DFT results

DFT (r2SCAN) run on orthorhombic Ni3Pt2Co3Fe8 [Amm2, No. 38], -1.6% biaxial strain in the (100) plane finished: net spin moment = 1.92 μB/atom
DFT (r2SCAN) run on Cd2BiSbO6 [R-3] finished: formation energy per atom = -1.43 eV per atom
DFT-PBEsol run on tetragonal Pd5Fe3 [P4/mmm, No. 123], -0.8% uniaxial strain along [100] finished: lattice constant c = 14.93 Å, calculated density = 10.75 g/cm^3, mean NN distance = 2.613 Å, shortest center-to-vertex distance in the Fe coordination polyhedron = 2.607 Å, longest Fe bond length in the first coordination shell = 2.701 Å, mean transverse strain ε_trans = 0.231 %
MS-B86bl run on K2CaBr4 [I4/mmm] finished: formation energy per atom = -1.91 eV per atom